Calculations on a free-standing 2D crystal of GeSiP₂ (space group #8) (3-layer stack) with PBE+D3(BJ) (remark: doubtful) yield a valence band maximum below the vacuum level of 4.84 eV.
With PBEsol, we obtain for the (100) surface of AgCuIn₄ (space group #97) (13.5 Å thick film) a near-Fermi-level density of states (DOS, window half-width ≈ 0.2 eV) of 0.415 states/eV per atom.
Calculations on the (11-20) surface of GeSi2C2Sn (space group P3m1) (3.5 Å film) with PBEsol yield a valence band maximum below the vacuum level of 5.09 eV.
Calculations on the (100) surface of IrPtGeSi (space group #31) (7.2 Å thick film) with r²SCAN yield an E_surf of 1.79 J m-2.
With rSCAN, we obtain for L12 Co₃Pd a near-Fermi-level density of states (DOS, window half-width ≈ 0.4 eV) of 0.816 states/eV per atom, a degree of spin polarisation around EF of -69.64 %, a largest atomic spin magnetic moment of 2.003 μB and a ΔE_mix vs. Fm3̄m Pd and Fm3̄m Co of 42.89 meV per atom.
Calculations on a neutral S-on-Se antisite (next to 1 Hf and 2 Zr) in a sheet of Hf2ZrS3Se3 (27-atom cell, from the pure elements) with PBEsol yield an E_f of -0.39 eV.
Calculations on the point defect O_As in InAs (space group #156) (1 out of 18) with PBEsol (remark: doubtful) yield a total spin magnetic moment of the cell of 0.243 μB and a largest atomic spin magnetic moment of 0.013 μB.
Calculations on the (112̄0) surface of delafossite PtCoO₂ (7.0 Å thick film) with PBE+U yield a near-Fermi-level density of states (DOS, window half-width ≈ 0.2 eV) of 0.310 states/eV per atom.
Calculations on the (100) surface of RuS₂ (space group #58) (6.8 Å thick film) with PBEsol yield an E_surf of 2.04 J m-2.
With PET-OMat-S (machine-learned potential), we obtain for the neutral point defect V_Ge in a sheet of GaGeTe (24 atoms per supercell, pure elements as reference) an E_f of 2.11 eV.
With LDA, we obtain for a free-standing 2D crystal of SnSSe (space group #186) (4-layer stack) (remark: doubtful) a valence band maximum below the vacuum level of 6.49 eV.
With PET-OMat-S (machine-learned potential), we obtain for Si₄SnGe₃ (space group #215) an E_form of 0.08 eV atom⁻¹.
With r²SCAN, we obtain for the (110) surface of RuNiAl2 (space group P4/mmm) (4.2 Å film) a work function Φ of 4.82 eV.
With SCAN, we obtain for the (112̄0) surface of Mg₂AsCl (space group #160) (4.4 Å thick film) (remark: doubtful: it includes the strain energy of another functional's geometry) an E_surf of 0.36 J m-2.
With PBEsol, we obtain for FeNiCu (space group P3m1) a near-Fermi-level density of states (DOS, window half-width ≈ 0.2 eV) of 0.741 states/eV per atom, a Fermi velocity averaged over the Fermi surface of 3.628 10⁵ m/s, a degree of spin polarisation around EF of -42.55 % and a largest atomic spin magnetic moment of 2.406 μB.
Calculations on a free-standing 2D crystal of TiCrTe₄ (space group #12) (1-layer slab) with LDA yield a work function Φ of 5.18 eV.
Calculations on the neutral point defect V_Se in Ti₂S₃Se (space group #156) (24 atoms per supercell, pure elements as reference) with PET-OMat-S (machine-learned potential) (remark: doubtful: it includes the strain energy of another functional's geometry) yield an E_f of 0.79 eV.
With PBE, we obtain for Zn substituting for Al in a sheet of AlBP2 (1 in 8) a work function Φ of 5.08 eV.
With MACE-MPA-0 (machine-learned potential), we obtain for Ti₂Al₅ (space group #166) a c44 of 32.25 GPa and a ν (Hill average) of 0.357.
Calculations on GaBAl6N8 (space group Pm) with PBEsol yield an electron band mass of 0.34 m_e.
Calculations on the (110) surface of SrCa (space group #123) (8.6 Å thick film) with PET-OMAD-S+D3(BJ) (machine-learned potential) yield an E_surf of 0.51 J m-2.
Calculations on the point defect Nb_V (14-fold site) in T2-V₅B₂Si (Nb doping level: 10%) with rSCAN yield a near-Fermi-level density of states (DOS, window half-width ≈ 0.4 eV) of 0.468 states/eV per atom.
Calculations on a neutral Pt interstitial in Pt2Al3 (space group P-3m1) (30-atom cell, Al-rich) with PBE (remark: doubtful: it includes the strain energy of another functional's geometry) yield an E_f of 2.38 eV.
Calculations on the (101̄0) surface of FePd (space group #166) (4.7 Å thick film) with PBE yield a near-Fermi-level density of states (DOS, window half-width ≈ 0.2 eV) of 0.791 states/eV per atom, a degree of spin polarisation around EF of -58.63 % and a largest atomic spin magnetic moment of 3.011 μB.